PBE0-D3(BJ)/SMD//B3LYP-D4 with no outer waters gives the aqueous conversion of [TiF(OH)2(H2O)3] (octahedral, doublet) to [TiF(OH)2(H2O)2] (trigonal bipyramidal, doublet) (balanced by liquid water) (remark: not checked against measurements) a standard Gibbs free energy change at 25 °C of -3.1 kJ mol⁻¹.
HSE06 on r2SCAN geometries (VASP) gives oxygen occupying the carbon site at a triple Shockley fault with (5,3) stacking on the (0001) plane of SiC in P63mc, hexagonal (4H polytype, Zhdanov numbers counted towards the Si face, charge 0) (remark: not checked against measurements; a lower structure may be missing) a ΔE_seg = E(site nearest fault plane) − E(bulk cubic site) of -0.015 eV and a segregation energy at the most favorable site near the fault (relative to the bulk cubic site, negative if bound) of -0.298 eV.